With DFT (LDA), we obtain for Ca2 S1 Se1 [R3m] a computed band gap of 2.1 eV. With evGW0@r2SCAN, we obtain for Be3CdSe4 [P-43m] a computed band gap of 3.8 eV.